{"formula": "PoSe3", "sg": "Im-3m", "xc": "RPA@r²SCAN", "mixing energy relative to Po and Se in the Pm-3m structure [meV per atom]": -21.85}
{"formula": "Po3Se", "sg": "Im-3m", "xc": "RPA@r²SCAN", "mixing energy relative to Po and Se in the Pm-3m structure [meV per atom]": 6.364}